First-principles data

Q: What does transition-state theory on optB88-vdW//r2SCAN+rVV10 give for the reaction O-H* + AlMe2(OiPr) → O-AlMe(OiPr)* + CH4 (AlMe2(OiPr) = isopropoxodimethylaluminium) at a full inhibitor layer of acetylacetone (enol) (bound by Hacac + OH* → C5H7O2* + H2O; 3.6 per nm²), less one molecule per cell, on amorphous Al2O3 with 7.2 OH per nm² (1.11 nm² cell, gas at 10 Pa) (remark: not checked against measurements; one patch of a glass that a learned potential made; the slab has a lower form; with estimated vibrations)?
A: The log10 of the net rate per site in s⁻¹, ignoring competing reactions (150 °C) is 1.8, the log10 of the net rate per site in s⁻¹, ignoring competing reactions (250 °C) is 1.0 and the log10 of the net rate per site in s⁻¹, ignoring competing reactions (350 °C) is 0.5.

Q: What does transition-state theory on optB88-vdW//r2SCAN+rVV10 give for the reaction Ru(EtCp)2 → C14H17Ru* + H* (by C-H scission; Ru(EtCp)2 = bis(ethylcyclopentadienyl)ruthenium) at a full inhibitor layer of thiophene (bound by thiophene → C4H4S*; 2.5 per nm²), less one molecule per cell, on bare ruthenium(0001) (1.57 nm² cell, gas at 10 Pa) (remark: not checked against measurements; an unconfirmed saddle; assumes that the H is carried off; with estimated vibrations)?
A: The log10 of the net rate per site in s⁻¹, ignoring competing reactions (150 °C) is 4.1, the log10 of the net rate per site in s⁻¹, ignoring competing reactions (250 °C) is 3.6 and the log10 of the net rate per site in s⁻¹, ignoring competing reactions (350 °C) is 2.9.

Task: estimate the transition-state theory on ωB97M-V//r2SCAN+rVV10 result for the reaction N-[C3H7Cl2Si]* + HfCl4 → N-HfCl3* + [C3H7Cl2Si]Cl at a full inhibitor layer of trichloro(propyl)silane (bound by Si(nPr)Cl3 + H* → SiC3H7Cl2* + HCl; 2.6 per nm²), less one molecule per cell, on amorphous Si3N4 with 4.3 NH2 and 4.3 NH per nm² (1.16 nm² cell, gas at 10 Pa) (remark: not checked against measurements; an unconfirmed saddle; its edge-sharing tetrahedra may be unusually reactive; one patch of a glass that a learned potential made; the slab has a lower form; with estimated vibrations).
Answer: log10 of the net rate per site in s⁻¹, ignoring competing reactions (150 °C) -9.6, log10 of the net rate per site in s⁻¹, ignoring competing reactions (250 °C) -8.1 and log10 of the net rate per site in s⁻¹, ignoring competing reactions (350 °C) -7.1

Q: What does transition-state theory on optB88-vdW//r2SCAN+rVV10 give for the reaction Mo(C6H6)2 → C12H11Mo* + H* (by C-H scission, with the H going to the surface's N) on clean TiN(100) surface (1.16 nm² cell, gas at 10 Pa) (remark: r2SCAN+rVV10 missed its lab check on sticking probabilities; a structure isn't fully relaxed; the product can fall back, so it assumes a further step that takes 1 s; with estimated vibrations)?
A: The log10 of the net rate per site in s⁻¹, ignoring competing reactions (150 °C) is -13.9, the log10 of the net rate per site in s⁻¹, ignoring competing reactions (250 °C) is -13.8, the log10 of the net rate per site in s⁻¹, ignoring competing reactions (350 °C) is -13.7 and the log10 of the net rate per site in s⁻¹, ignoring competing reactions (450 °C) is -13.6.

Q: What does transition-state theory on optB88-vdW//r2SCAN+rVV10 give for the reaction MoO2Br2 → MoOBr2* + O* on bare molybdenum(110) (1.12 nm² cell, gas at 10 Pa) (remark: r2SCAN+rVV10 missed its lab check on sticking probabilities; a higher saddle may lie on the way; a structure isn't fully relaxed; an unconfirmed saddle; other bonds change too; the adsorbed molecule has a nearly broken bond; the product can fall back, so it assumes a further step that takes 1 s; with estimated vibrations)?
A: The log10 of the net rate per site in s⁻¹, ignoring competing reactions (150 °C) is 3.7, the log10 of the net rate per site in s⁻¹, ignoring competing reactions (250 °C) is 3.1, the log10 of the net rate per site in s⁻¹, ignoring competing reactions (350 °C) is 2.6 and the log10 of the net rate per site in s⁻¹, ignoring competing reactions (450 °C) is 2.2.

Q: What does transition-state theory on HSE06-D3(BJ)//r2SCAN+rVV10 give for the reaction O-H* + MoCl5 → O-MoCl4* + HCl at a full inhibitor layer of bis(dimethylamino)dimethylsilane (bound by SiMe2(NMe2)2 + H* → SiC4H12N* + C2H7N; 2.1 per nm²) on amorphous SiO$_{2}$ surface with an OH density of 4.1 nm⁻² (1.45 nm² cell, gas at 10 Pa) (remark: not checked against measurements; its electronic state is in doubt; one patch of a glass that a learned potential made; the slab has a lower form; with estimated vibrations)?
A: The log10 of the net rate per site in s⁻¹, ignoring competing reactions (250 °C) is -4.7, the log10 of the net rate per site in s⁻¹, ignoring competing reactions (400 °C) is -3.9 and the log10 of the net rate per site in s⁻¹, ignoring competing reactions (550 °C) is -3.4.

Task: estimate the transition-state theory on optB88-vdW//r2SCAN+rVV10 result for the reaction WCl5 → WCl4* + Cl* at a full inhibitor layer of aniline (bound by aniline → C6H6N* + ½ H2; 2.0 per nm²) on bare tungsten(110) (1.48 nm² cell, gas at 10 Pa) (remark: not checked against measurements; from a constrained structure, not a true saddle; the inhibitors move aside, over an unknown barrier; the product can fall back, so it assumes a further step that takes 1 s; with estimated vibrations).
Answer: log10 of the net rate per site in s⁻¹, ignoring competing reactions (250 °C) 3.1, log10 of the net rate per site in s⁻¹, ignoring competing reactions (400 °C) 2.4 and log10 of the net rate per site in s⁻¹, ignoring competing reactions (550 °C) 2.0

Task: estimate the transition-state theory on HSE06-D3(BJ)//r2SCAN+rVV10 result for the reaction O-H* + MoO2Cl2 → O-MoO2Cl* + HCl at a full inhibitor layer of butanethiol (bound by BuSH + OH* → C4H9S* + H2O; 2.7 per nm²) on amorphous TiO$_{2}$ surface with an OH density of 4.1 nm⁻² (1.46 nm² cell, gas at 10 Pa) (remark: not checked against measurements; an unconfirmed saddle; one patch of a glass that a learned potential made; other bonds change too; the separated products may be too high; with estimated vibrations).
Answer: log10 of the net rate per site in s⁻¹, ignoring competing reactions (250 °C) 4.2, log10 of the net rate per site in s⁻¹, ignoring competing reactions (400 °C) 4.1 and log10 of the net rate per site in s⁻¹, ignoring competing reactions (550 °C) 3.8